Simulation summary

When the terbium nickel germanide TbNi2Ge2 (space group I4/mmm) is calculated with r²SCAN, the plasma energy ħω_p is 4.91 eV, the RMS Fermi velocity is 4.93 ×10⁵ m/s, the ρλ is 11.2 ×10⁻¹⁶ Ω m², the plasma frequency along the direction where it is lowest is 4.42 eV, the ωp,max is 5.76 eV and the product of resistivity and electron mean free path along the most favourable axis is 9.15 ×10⁻¹⁶ Ω m².